Computed values

crystal & symmetry & case & functional & remark & result \\
\hline
Sn5Ge9Si2 & Cm, #8 & neutral tin-site vacancy (site 5 of 5), calculated in a cell of 48 atoms & r2SCAN+D3(BJ) & - & density of states N(E) averaged over approximately EF ± 0.4 eV 0.162 states/eV per atom \\
Ti4Ru5Ga (110) & P4/mmm, #123 & film thickness 4.3 Å & HSE06 & doubtful: it includes the strain energy of another functional's geometry & surface energy γ 2.76 J m-2 \\
CsAcSSe (11-20) & R3m, #160 & film thickness 4.5 Å & TASK & - & EA 0.41 eV \\
Ca3Cu2 & P4/mbm, #127 & - & r2SCAN+SOC & - & density of states N(E) averaged over approximately EF ± 0.4 eV 0.643 states/eV per atom \\